DFT results

We ran DFT-LDA on MoSSe bilayer halfway between AbA BcB and AbA CaC stacking, lower layer Se-Mo-S and upper layer S-Mo-Se from the bottom (εxx = εyy = +4%, atomic planes listed from the bottom, A/B/C for anions and a/b/c for cations) (remark: not checked against measurements; rough, as the gap is nearly or fully closed) and found that its relative energy with respect to AbA BcB stacking is 23.54 meV per unit cell and its spacing of the atomic planes bounding the van der Waals gap is 2.915 Å.
We ran r²SCAN+rVV10 on WSSe (Se-W-S upward) atop WSSe (S-W-Se upward), AbA AbA stacked (εxx = εyy = +2%, atomic planes listed from the bottom, A/B/C for anions and a/b/c for cations) (remark: not checked against measurements) and found that its relative energy with respect to AbA BcB stacking is 66.87 meV per unit cell and its spacing of the atomic planes bounding the van der Waals gap is 3.894 Å.